First-principles data

adsorbed RuO4 on the NH-terminated TiN(111) surface, with NH groups occupying all of the next N positions, undissociated, 1.08 molecules/nm² | r2SCAN+rVV10 (remark: an idealized termination; a bond of the surface opens) | shortest bond from adsorbate O to surface Ti: 1.92 Å | shortest hydrogen bond (N-H···O, from the surface's H to the acceptor): 2.17 Å | largest change in Ru-O bond length on adsorption: 0.192 Å